Simulation summary

With r2SCAN, we obtain for ZrSi2 deposited on AlSb(110) an interfacial energy of 0.84 J m-2.
With r2SCAN, we obtain for ZrOs2 on 4H-SiC(0001) an interfacial energy of 1.19 J m-2.